At the r2SCAN+rVV10 level, C16H16Ag2F6N2O6S4 (space group No. 2) shows an electron mass (along a) of 1.4 m_e and an electron mass (at 10° from the normal to the ab plane) of 40 m_e.
At the r2SCAN level, Ca2Mo2Si2C (space group No. 12) shows a mean Bader charge (Ca) of 1.39 e, a mean Bader charge (Mo) of 0.40 e, a mean Bader charge (Si) of -1.00 e and a mean Bader charge (C) of -1.59 e.
At the r2SCAN level, TmMoO4Br (space group No. 2) shows an electron density of states mass of 1.9 m_e, an effective density of conduction states at 300 K of 6.5e+19 per cm³, a distance to the next conduction band of 0.11 eV, a hole mass of 1.1 m_e, a hole density of states mass of 5.8 m_e and an effective density of valence states at 300 K of 3.5e+20 per cm³.
According to r2SCAN, Sr2Ca(BO3)2 (space group No. 12) has a shear modulus of 44.5 GPa, a Young's modulus of 116 GPa, a Poisson ratio of 0.30, a density of 4.01 g/cm³, a hydrostatic bulk modulus of 96.1 GPa and a universal anisotropy index of 1.9.
According to r2SCAN, La2P3N7 (space group No. 15) has an elastic constant (C44) of 70.2 GPa, an elastic constant (C55) of 107 GPa, an elastic constant (C66) of 56.0 GPa, an elastic constant (C15) of 0.6 GPa, an elastic constant (C25) of 12.1 GPa and an elastic constant (C35) of -22.6 GPa.
According to r2SCAN+rVV10, C6H6CrN4S2 (space group P212121) has an electron density of states mass of 3.5 m_e, an effective density of conduction states at 300 K of 1.6e+20 per cm³, a distance to the next conduction band of its spin of 0.00 eV, a hole density of states mass of 18 m_e, an effective density of valence states at 300 K of 2e+21 per cm³ and a distance to the next valence band of its spin of 0.00 eV.
According to r2SCAN, Y2Pt2Zn (space group No. 71) has an elastic constant (C44) of 23.4 GPa, an elastic constant (C55) of 31.0 GPa and an elastic constant (C66) of 53.9 GPa.
At the r2SCAN+U shifted to the HSE06 gap level, Tl3Ni2PaO6 (space group No. 12) shows a refractive index at 589 nm (nearly perpendicular to the ab plane) of 2.99, a refractive index at 589 nm (at 4° from a) of 3.91 and a refractive index at 589 nm (along b) of 4.01.
According to r2SCAN+rVV10, V2Te3 (space group No. 12) has a shear modulus of 17.0 GPa, a Young's modulus of 42.8 GPa, a Poisson ratio of 0.26, a density of 6.24 g/cm³, a hydrostatic bulk modulus of 25.2 GPa and a universal anisotropy index of 4.5.
At the r2SCAN+rVV10 level, Rb2PtI2Cl4 (space group I4/mmm) shows an energy above hull of 20 meV/atom, a cohesive energy of 3.09 eV/atom, a density of 4.58 g/cm³ and a formation energy with spin-orbit coupling of -1.319 eV/atom.
According to r2SCAN, La4CoSnBi (space group No. 63) has a states at the Fermi level per eV per atom of its element (La 5d) of 0.56, a states at the Fermi level per eV per atom of its element (La 4f) of 0.078, a states at the Fermi level per eV per atom of its element (Co 3d) of 0.24, a states at the Fermi level per eV per atom of its element (Sn 5s) of 0.006, a states at the Fermi level per eV per atom of its element (Sn 5p) of 0.13 and a states at the Fermi level per eV per atom of its element (Bi 6s) of 0.005.
According to r2SCAN, Ni4InSn6 (space group No. 121) has an interband ε2 (0.5 eV) of 167, an interband ε2 (0.75 eV) of 74, an interband ε2 (1 eV) of 38, an interband ε2 (1.25 eV) of 23, an interband ε2 (1.5 eV) of 19 and an interband ε2 (2 eV) of 19.